Calculated properties

[HSE06] β-trisilicon tetranitride in No. 176, C–H defect pair (C_Si–H_i), spin-polarized, total moment 1 μB at charge state -2 and 0 μB at charge state -3, not the lowest-energy structure but a metastable one at charge state -3 (remark: it has rearranged away from the named sites; one charge is never the lowest (negative U); such energies were too low in their lab check): vertical defect-to-conduction-band transition energy, initial charge -3 = 3.27 eV, vertical emission energy for recombination of a valence band hole with the defect in charge state -3 = 2.50 eV
[HISS] m-hafnium(IV) oxide, Rh dopant on a Hf site, spin-polarized, total moment 0 μB at charge state -3 and 1 μB at charge state -4, not the lowest-energy structure but a metastable one at charge state -3 (remark: a lower electronic state was found; one charge is never the lowest (negative U); such values missed their lab check): vertical defect-to-conduction-band transition energy, initial charge -4 = 2.53 eV
[HISS] wurtzite aluminium nitride, N-on-Al antisite defect, total magnetic moment 1 μB for q = -1 and 2 μB for q = -2 (remark: such values missed their lab check): vertical defect-to-conduction-band transition energy, initial charge -2 = 4.43 eV, vertical emission energy for recombination of a valence band hole with the defect in charge state -2 = 2.19 eV
[HSE06] InGaZnO4 in P2/m, Sn on Ga's site next to a vacancy of O, with its cations ordered, on the O site with 1 Ga + 3 In neighbours at a mean 2.15 Å, net spin 0 μB at charge +3 and 1 μB at charge +2, in a metastable form at charge +2 (remark: one charge is never the lowest (negative U); the pair isn't bound at some charges; such energies were too low in their lab check): vertical defect-to-conduction-band transition energy, initial charge +2 = 2.91 eV, vertical emission energy for recombination of a valence band hole with the defect in charge state +2 = 0.11 eV
[HSE06] α-quartz silicon(IV) oxide in No. 154, interstitial Fe atom, spin-polarized, total moment 3 μB at charge state +1 and 4 μB at charge state 0, not the lowest-energy structure but a metastable one at charge state +1 (remark: such energies were too low in their lab check): vertical defect-to-conduction-band transition energy, initial charge 0 = 5.17 eV, vertical emission energy for recombination of a valence band hole with the defect in charge state 0 = 2.66 eV
[HISS] BN in F-43m, O on N's site, net spin 0 μB at charge +1 and 1 μB at charge 0 (remark: one charge is never the lowest (negative U); such values missed their lab check): vertical defect-to-conduction-band transition energy, initial charge 0 = 1.77 eV, vertical emission energy for recombination of a valence band hole with the defect in charge state 0 = 4.88 eV
[r2SCAN] diamond cubic elemental silicon, Ga–C defect pair (Ga_Si–C_i), spin-polarized, total moment 1 μB at charge state 0 and 0 μB at charge state -1, not the lowest-energy structure but a metastable one at charge state -1 (remark: such energies were too low in their lab check): vertical defect-to-conduction-band transition energy, initial charge -1 = 0.07 eV, vertical emission energy for recombination of a valence band hole with the defect in charge state -1 = 0.71 eV
[r2SCAN] zinc-blende SiGe in No. 216, Ge monovacancy, chemically ordered alloy, total spin moment of 1 μ_B in the -1 charge state and 2 μ_B in the -2 charge state (remark: the same atoms are lower as another defect; the spin is unsure; such energies were too low in their lab check): vertical defect-to-conduction-band transition energy, initial charge -2 = 0.25 eV, vertical emission energy for recombination of a valence band hole with the defect in charge state -2 = 0.53 eV, Franck-Condon photoionization energy for hole release from charge -1 = 0.75 eV